Simulation summary

Rb2Pt3S4 in Fmmm, holes | r2SCAN with spin–orbit coupling | thermoelectric power at room temperature and a carrier density of 1e+18 cm⁻³ 527 μV K⁻¹ | thermoelectric power at room temperature and a carrier density of 1e+19 cm⁻³ 332 μV K⁻¹ | thermoelectric power at room temperature and a carrier density of 1e+20 cm⁻³ 164 μV K⁻¹ | thermoelectric power at room temperature and a carrier density of 1e+21 cm⁻³ 73 μV K⁻¹
Sc2Se3 in C2/c, at 300 K | r2SCAN meta-GGA | grain-interior phonon thermal conductivity parallel to a at 100 nm grain size 2.1 W/mK | κ$_L$ along b in a single 100 nm grain 2.4 W/mK | intragranular κ$_{lat}$ along the c axis (grain size 100 nm) 2.9 W/mK
LaYS3 in Pnma | r2SCAN and r2SCAN+rVV10 | high-frequency dielectric constant ε$_∞$ 6.21 | ε$_{ionic}$ 13.2 | refractive index n 2.49 | refractive index anisotropy (Δn) 0.076 | R (below E$_g$) 0.183 | high-frequency polarizability α$_∞$ 19.0 Å³ per formula unit
hexagonal rubidium hexafluorotitanate in P6$_3$mc, hexagonal, conduction electrons | HSE06 with spin–orbit coupling (remark: The electrons are so heavy that they may hop rather than move in bands, which the calculation assumes) | thermoelectric power at 900 K and a carrier density of 1e+18 cm⁻³ -914 μV K⁻¹ | thermoelectric power at 900 K and a carrier density of 1e+19 cm⁻³ -715 μV K⁻¹ | thermoelectric power at 900 K and a carrier density of 1e+20 cm⁻³ -516 μV K⁻¹ | thermoelectric power at 900 K and a carrier density of 1e+21 cm⁻³ -316 μV K⁻¹